Computed values

When polar orthorhombic Hf0.5Zr0.5O2 (space group 29) with cation-site La at 6.25% and compensating O vacancies on 1.56% of the O sublattice ((001) film at -1% biaxial strain, one quasi-random Hf15Zr15La2O63 cell, single domain, axis 1 the long one and 3 along the polarization as counted from fluorite) is calculated with r²SCAN+rVV10 (remark: not checked against measurements), the piezoelectric charge constant d33,f of a clamped film, perpendicular to the film plane is -3.45 pm/V.